Computed values

Ca3AlO (Pm-3m), Zn substituting for Ca, 1 in 24 | r2SCAN (remark: doubtful) | ΔE_sub: 1.9 eV
TiWMoAl (#216), (110) facet, 4.4-Å-thick slab | PBEsol+DMFT | maximum dynamically screened moment of a d shell in the paramagnetic state: 0.127 Bohr magnetons | largest instantaneous d-shell moment m_inst: 1.740 Bohr magnetons | quasiparticle mass renormalization: 1.077
KTlCu2Cl4 (I222), (010) surface, 14.7 Å film | HSE06 | calculated VBM–CBM gap: 4.1 eV
CsNaPbF6 (P312) | r2SCAN | E_f: -2.6 eV atom⁻¹
Ga3SiCN3 (#6), neutral Si interstitial, 32-atom supercell | HSE06 | max. displacement of host atoms: 0.689 angstrom
HfTi3O8 (#71), substitutional N on the O site (site 2 of 3), 1-in-32 replacement | HSE06 | calculated widest gap in the density of states around EF: 2.870 eV | calculated electronic gap between occupied and empty levels: 2.870 eV | total spin moment per cell: 1 Bohr magnetons | maximum site-projected spin moment: 0.712 Bohr magnetons
MgLa2Zn4In3 (C222), Pb substituting for In (4-fold site), 1 in 9 | HSE06 | N(E) within ~0.4 eV of EF: 0.300 states/eV per atom
Ta2WMn (P4/mmm), (110) surface, 4.4 Å film | TASK | calculated VBM–CBM gap: 0.0 eV
Rb2AuCuTe2 (C2/m), (100) surface, 8.0 Å film | HISS+SOC | ionization energy: 4.1 eV
Sn2Se3 (#166), sheet, 2 ML | PBEsol+D3(BJ) | WF: 4.9 eV
Y2TeSe (#99), neutral Se-on-Te antisite, 32-atom cell, μi = μi(pure element) | HSE06 (remark: doubtful: it includes the strain energy of another functional's geometry) | formation energy E_f: -0.9 eV
Mg3Pt3Al2 (#193), substitutional Pb on the Mg site, 1-in-12 replacement | r2SCAN | N(E) within ~0.4 eV of EF: 0.308 states/eV per atom
V5B2P (#140), neutral P vacancy, 32-atom cell, μi = μi(pure element) | PBEsol | formation energy E_f: 6.3 eV
Ga8Te5S3 (#156), substitutional N on the S site (site 2 of 3), 1-in-9 replacement | PET-OMat-S+D3(BJ) (machine-learned potential) | ΔE_sub: 2.5 eV
AuZnGe (#216), (110) facet, 6.4-Å-thick slab | SevenNet-l3i5 (machine-learned potential) | surface energy γ: 0.5 J m-2
CaNbVO6 (#8) | PET-MAD-S 1.6+D3(BJ) (machine-learned potential) | maximum zone-centre vibrational frequency of the computational cell: 879.9 cm^-1